Computed values

| Formula | Symmetry | System | Functional | Remark | Result |
|---|---|---|---|---|---|
| elemental silicon | - | interstitial C (C_i), uncharged | HSE06 (partly with r²SCAN force constants) + T-matrix and Boltzmann transport | the same calculation in r2SCAN missed its lab check; rough, as it's largely extrapolated to long waves; rough, as its electronic state depends on the k-points; rough, as an atom is too loosely held to be harmonic | κ_lat(300 K) at a defect concentration of 1×10²¹ cm⁻³ 23.0 W/(m·K) |
| gallium mononitride | - | N-site S (S_N), charge state +1, free-carrier scattering neglected, defect concentration 1 × 10²⁰ cm⁻³, directionally averaged | PBEsol (partly with r²SCAN force constants) + T-matrix and Boltzmann transport | the same calculation in r2SCAN missed its lab check on dopants that give free carriers | lattice thermal conductivity at 300 K with defect scattering from the mass difference only 216 W/(m·K) |
| β-carborundum | - | Si-site Fe (Fe_Si), with 1 × 10²⁰ cm⁻³ of charge-neutral defects | r²SCAN + T-matrix and Boltzmann transport | this method missed its lab check; may not be converged in the phonon mesh | lattice thermal conductivity at 300 K with a boundary scattering length of 20 nm 30.8 W/(m·K); lattice thermal conductivity at 300 K with a boundary scattering length of 100 nm 70.5 W/(m·K); lattice thermal conductivity at 300 K with a boundary scattering length of 1000 nm 136 W/(m·K) |
| wurtzite beryllium monoxide | - | Be-site Sb (Sb_Be), charge state +1, free-carrier scattering neglected, defect concentration 1 × 10²⁰ cm⁻³ | HSE06 (partly with r²SCAN force constants) + T-matrix and Boltzmann transport | the same calculation in r2SCAN missed its lab check on dopants that give free carriers; the defect's scattering is probably a little low | 300 K lattice thermal conductivity k_⊥c 112 W/(m·K); κ_L ∥ c at 300 K 121 W/(m·K) |
| bixbyite In2O3 | Ia-3 | Y on In's site, C2-symmetric In site, neutral, 1e20 defects/cm³ | PBEsol (partly with r²SCAN force constants) + T-matrix and Boltzmann transport | the same calculation in r2SCAN missed its lab check | lattice thermal conductivity at 300 K with defect scattering from the mass difference only 12.7 W/(m·K); κ_L (300 K, defect IFC perturbation only) 12.6 W/(m·K) |
| alpha-aluminum(III) oxide | R-3c | Al-site C (C_Al), neutral charge state, 1 unpaired electron, off-center C, directionally averaged | r²SCAN + T-matrix and Boltzmann transport | this method missed its lab check; leaves out scattering by the defect's spin or reorientation | lattice thermal conductivity at 300 K for a defect concentration of 1 × 10¹⁷ cm⁻³ 39.5 W/(m·K); κ_ph (T = 300 K, n_def = 1 × 10¹⁸ cm⁻³) 39.4 W/(m·K); lattice thermal conductivity at 300 K for a defect concentration of 1 × 10¹⁹ cm⁻³ 38.6 W/(m·K); lattice thermal conductivity at 300 K for a defect concentration of 1 × 10²⁰ cm⁻³ 33.2 W/(m·K); κ_lat(300 K) at a defect concentration of 1×10²¹ cm⁻³ 20.4 W/(m·K) |
| aluminium nitride | - | Al-site Si (Si_Al), charge state +1, free-carrier scattering neglected, defect concentration 1 × 10²⁰ cm⁻³ | r²SCAN + T-matrix and Boltzmann transport | this method missed its lab check on dopants that give free carriers; the defect's scattering is probably a little low | 300 K lattice thermal conductivity k_⊥c 317 W/(m·K); κ_L ∥ c at 300 K 289 W/(m·K) |
| zinc monoxide | - | Zn-site La (La_Zn), charge state +1, free-carrier scattering neglected, defect concentration 1 × 10²⁰ cm⁻³, directionally averaged | r²SCAN + T-matrix and Boltzmann transport | this method missed its lab check on dopants that give free carriers; the defect's scattering is probably a little low | lattice thermal conductivity at 300 K with a boundary scattering length of 20 nm 8.92 W/(m·K); lattice thermal conductivity at 300 K with a boundary scattering length of 100 nm 14.8 W/(m·K); lattice thermal conductivity at 300 K with a boundary scattering length of 1000 nm 20.1 W/(m·K) |
| gallium monoarsenide | - | interstitial Ni (Ni_i), with 1 × 10²⁰ cm⁻³ of charge-neutral defects | PBEsol (partly with r²SCAN force constants) + T-matrix and Boltzmann transport | the same calculation in r2SCAN missed its lab check; rough, as an atom is too loosely held to be harmonic | lattice thermal conductivity at 300 K with a boundary scattering length of 20 nm 4.77 W/(m·K); lattice thermal conductivity at 300 K with a boundary scattering length of 100 nm 8.82 W/(m·K); lattice thermal conductivity at 300 K with a boundary scattering length of 1000 nm 15.1 W/(m·K) |
| rutile SnO2 | P42/mnm | averaged over directions | PBEsol (partly with r²SCAN force constants) + Boltzmann transport (3- and 4-phonon scattering) | not checked against measurements | isotopically pure lattice thermal conductivity at 300 K 40.2 W/(m·K) |
| zinc-blende Ge0.5Si0.5 | F-43m | Ge-site Be (Be_Ge), ordered model, q = -2, n_def = 1×10²⁰ cm⁻³, without phonon-carrier scattering | r²SCAN + T-matrix and Boltzmann transport | this method missed its lab check on dopants that give free carriers; the real, disordered material conducts heat much less well | lattice thermal conductivity at 300 K with a boundary scattering length of 20 nm 8.53 W/(m·K); lattice thermal conductivity at 300 K with a boundary scattering length of 100 nm 20.0 W/(m·K); lattice thermal conductivity at 300 K with a boundary scattering length of 1000 nm 44.0 W/(m·K) |
| rhombohedral IGZO | R3m | Ga-site Ge (Ge_Ga), modeled as ordered, 1 x 10^20 defects per cm^3 of charge +1, ignoring phonon scattering by free carriers, mean over all directions | HSE06 (partly with r²SCAN force constants) + T-matrix and Boltzmann transport | the same calculation in r2SCAN missed its lab check on dopants that give free carriers; the defect's scattering is probably a little low; the real, disordered material conducts heat much less well | κ_L (300 K, defect IFC perturbation only) 24.9 W/(m·K) |
| c-boron monophosphide | - | B-site Ta (Ta_B), neutral charge state, spin moment 2 μ_B, defect density 1×10²⁰ cm⁻³ | PBEsol (partly with r²SCAN force constants) + T-matrix and Boltzmann transport | the same calculation in r2SCAN missed its lab check; leaves out scattering by the defect's spin or reorientation; from a small supercell, whose images affect the defect strongly | lattice thermal conductivity at 300 K with defect scattering from the mass difference only 124 W/(m·K); κ_L (300 K, defect IFC perturbation only) 158 W/(m·K) |
| α-Ga2O3 | R-3c | As on O's site, charge -1, no free-carrier scattering, 1e20 defects/cm³, averaged over directions | r²SCAN + T-matrix and Boltzmann transport | this method missed its lab check on dopants that give free carriers; the defect's scattering is probably a little low | κ_L (300 K, defect IFC perturbation only) 11.5 W/(m·K) |
| diamond (carbon) | - | substitutional S (S_C), charge state +1, 1 unpaired electron, free-carrier scattering neglected, defect concentration 1 × 10²⁰ cm⁻³ | HSE06 (partly with r²SCAN force constants) + T-matrix and Boltzmann transport | the same calculation in r2SCAN missed its lab check on dopants that give free carriers; leaves out scattering by the defect's spin or reorientation; from a small supercell, whose images affect the defect strongly; the force constants are rough | lattice thermal conductivity at 300 K with a boundary scattering length of 20 nm 60.3 W/(m·K); lattice thermal conductivity at 300 K with a boundary scattering length of 100 nm 152 W/(m·K); lattice thermal conductivity at 300 K with a boundary scattering length of 1000 nm 300 W/(m·K) |